## hexagonal Cu4Hf3Si2 (P-62m, #189)
DFT-PBEsol results
density of states within about 0.4 eV of the Fermi energy: 0.337 states/eV per atom

## tetragonal Sn5La8Te (I-4, #82), neutral La vacancy (V_La) (site 1 of 2), 28-atom host supercell
DFT (LDA) results
density of states within about 0.4 eV of the Fermi energy: 0.708 states/eV per atom